With DFT (PBEsol), we obtain for RbGaBr6 (rubidium gallium bromide) (space group P1, No. 1) a volume of 37.8 Å3/atom.